compound, symmetry, theory, remark, maximum zone-center phonon frequency (no LO-TO splitting) [1/cm]
SrLa3V4O16, "P-4m2, tetragonal", r²SCAN, without LO-TO splitting, 881
SrTaSbO6, "P-31c, trigonal", r²SCAN, without LO-TO splitting, 735
ScSnTaO6, P42nm, r²SCAN, without LO-TO splitting, 823
K2La(NO3)5·2H2O, Fdd2, r²SCAN, without LO-TO splitting, 3597
Zn(AsF6)2 (zinc hexafluoroarsenate), "P-1, triclinic", r2SCAN+rVV10, without LO-TO splitting, 772
Cs2TiOF4, Cmcm, r²SCAN, without LO-TO splitting, 938
NASICON NaSn2(PO4)3, "R-3c, rhombohedral", r²SCAN, has imaginary modes; without LO-TO splitting, 1219
CaNi2Si2, "I4/mmm, tetragonal", r²SCAN, without LO-TO splitting, 358
MgCoCr4O8, "I-4m2, tetragonal", r2SCAN+U, without LO-TO splitting, 684
FeCH3PO3·H2O, P21, r2SCAN+rVV10, without LO-TO splitting, 3647
beta-Zn2P2O7, C2/m, r²SCAN, has imaginary modes; without LO-TO splitting, 1121
RbCaAs, "P4/nmm, tetragonal", r2SCAN+rVV10, without LO-TO splitting, 229